First-principles data

* CrMoN2 [P-3m1], -3% biaxial strain in the (10-10) plane, other dimensions held: SevenNet-l3i5 (machine-learned potential) energy relative to the unstrained structure 40.55 meV atom⁻¹, mean biaxial stress (tension positive) -24.26 GPa
* La2CuAl [P4/mmm]: PET-OMAD-S (machine-learned potential) (remark: doubtful: it relaxed to a cell whose proportions differ from the given one's by over 8%) compression modulus 57 GPa
* InGa2Al2P5 [Imm2], -2.4% biaxial strain in the (010) plane: GFN1-xTB (tight binding) volume 21.9 Å3/atom
* tetragonal lanthanum zinc titanium oxide (La2ZnTi3O10) [I-4m2, no. 119], under biaxial strain of +0.5% in the (001) plane: PBE energy relative to the unstrained structure 0.422 meV atom⁻¹, mean biaxial stress (tension positive) 1.150 GPa
* wurtzite silicon carbide: PW91 relative energy E_rel (reference: P3m1 structure) 4.03 meV atom⁻¹
* tetragonal Gd2O3 (gadolinium(III) oxide) [P-4m2, no. 115]: PBE largest single-site spin moment (m_max) 6.872 Bohr magnetons
* trigonal W4MoCAs4 [P3m1, no. 156], under biaxial strain of -0.75% in the (11-20) plane: PBE near-Fermi-level density of states (DOS, window half-width ≈ 0.2 eV) 0.472 states/eV per atom, energy relative to the unstrained structure 2.041 meV atom⁻¹, mean biaxial stress (tension positive) -3.175 GPa
* rhombohedral intermetallic CoAl5 [R-3c, no. 167]: LDA compression modulus 125 GPa